NaYbSe2 (R-3m) / mBJ+SOC (remark: 4f levels left out) / hole mass (harmonic mean over directions) 0.521 m_e
scandium niobate (Cmmm) / PBE / hole mass (harmonic mean over directions) 2.173 m_e / shear modulus (Hill average) 90.14 GPa / Young's modulus (Hill average) 232.3 GPa
Pb2SnZr3O9 (P-3m1), on the lattice of Pb2SnTi3O9 / PBEsol / hole mass (harmonic mean over directions) 0.360 m_e
Li3SiC2 (Imm2) / PBEsol (remark: doubtful) / hole mass (harmonic mean over directions) 1.035 m_e
cubic K2SiF6 (Fm-3m) / SCAN (remark: doubtful) / hole mass (harmonic mean over directions) 5.296 m_e
AgBr$_{4}$Sc (P2/m) / LDA / hole mass (harmonic mean over directions) 0.937 m_e
In2GaAlN4 (Pm), +2% uniaxial strain along [010] / GLLB-SC / hole mass (harmonic mean over directions) 0.441 m_e
GaIn$_{3}$Se$_{4}$ (Cm) / PBE+D3(BJ) / hole mass (harmonic mean over directions) 0.114 m_e
PbAl2ZrO6 (R32) / PBE / hole mass (harmonic mean over directions) 1.273 m_e
Al$_{2}$LuO$_{6}$Sc (R3) / PBEsol (remark: doubtful) / hole mass (harmonic mean over directions) 0.982 m_e
GeO$_{8}$SiSn$_{2}$ (C2/m) / r2SCAN / hole mass (harmonic mean over directions) 1.445 m_e / energy relative to the P2/m order -13.30 meV/atom
palladium selenate (C2/c), under +2.4% shear between [100] and [010] / PBEsol / hole mass (harmonic mean over directions) 2.420 m_e / energy relative to the unstrained cell 0.605 meV/atom / shear stress 0.482 GPa
B1 lithium fluoride, [001] axis strained uniaxially by -0.8% / r2SCAN+D4 (remark: doubtful) / hole mass (harmonic mean over directions) 2.492 m_e
hexagonal molybdenum ditelluride, biaxial ε$_{∥}$ = -1.5%, (0001) plane / optB88-vdW (remark: doubtful) / hole mass (harmonic mean over directions) 0.833 m_e
alpha-mercuric iodide (P4$_{2}$/nmc) / LDA (VWN) / hole mass (harmonic mean over directions) 0.418 m_e [measured: HgI2 (phase not stated): hole mass = 1.025 m_e (in the basal plane, polaron mass, at 5 K or lower, cyclotron resonance)]
AuO$_{7}$SbV$_{2}$ (C2) / PBEsol (remark: doubtful) / hole mass (harmonic mean over directions) 1.810 m_e
CdSSeZn (Pmm2), [010] axis strained uniaxially by +3.6% / PBE / hole mass (harmonic mean over directions) 0.262 m_e
cubic lithium bismuthide, biaxial ε$_{∥}$ = +2.4%, (001) plane / PBEsol (remark: doubtful: the gap is so narrow that the bands may be inverted) / hole mass (harmonic mean over directions) 0.165 m_e
Be$_{3}$CoO$_{4}$ (I-42m) / r2SCAN+rVV10 / hole mass (harmonic mean over directions) 6.216 m_e / shear modulus (Hill average) 107.2 GPa / Young's modulus (Hill average) 273.8 GPa / elastic constant C11 309.6 GPa / elastic constant C12 156.3 GPa / elastic constant C13 160.4 GPa
Bi3SbSTe5 (P1) / GLLB-SC / hole mass (harmonic mean over directions) 0.157 m_e
ScAlO3 (R32) / PBE (remark: doubtful) / hole mass (harmonic mean over directions) 1.753 m_e
Ge$_{2}$HfO$_{8}$Zr (C2/m) / PBEsol (remark: doubtful) / hole mass (harmonic mean over directions) 2.018 m_e
C-type lutetium pyrosilicate / PBE / hole mass (harmonic mean over directions) 2.721 m_e
Mo$_{3}$S$_{8}$W (Imm2), biaxial ε$_{∥}$ = +2.4%, (010) plane / GFN1-xTB (tight binding) (remark: doubtful: it relaxed to a cell whose proportions differ from the given one's by over 8%) / hole mass (harmonic mean over directions) 0.863 m_e / energy relative to the unstrained cell 12.10 meV/atom / mean in-plane stress, positive in tension 4.424 GPa
Al$_{2}$AsSb (P3m1) / MS2 / hole mass (harmonic mean over directions) 0.281 m_e
F$_{4}$LiMgRb (P4/mmm), under 8 GPa pressure / PBEsol (remark: doubtful) / hole mass (harmonic mean over directions) 2.286 m_e
Al$_{2}$BiLaO$_{6}$ (P4/nbm) / PBEsol / hole mass (harmonic mean over directions) 1.020 m_e / energy relative to the I-42m order 3.735 meV/atom
HfO$_{4}$V (P-4m2) / mBJ / hole mass (harmonic mean over directions) 2.829 m_e / largest spin moment on one atom 0.884 μB
Mo$_{3}$O$_{12}$W (Pm) / r2SCAN+rVV10 / hole mass (harmonic mean over directions) 1.740 m_e
cubic BaTiO3 (Pm-3m), +5.4% shear strain between [110] and [001] / PW91 (remark: doubtful) / hole mass (harmonic mean over directions) 0.578 m_e
NbO$_{6}$ScSr$_{2}$ (I4/m), [100] axis strained uniaxially by -1.5% / r2SCAN (remark: doubtful) / hole mass (harmonic mean over directions) 2.125 m_e
CaAl2HfO6 (Imm2) / PBE / hole mass (harmonic mean over directions) 1.181 m_e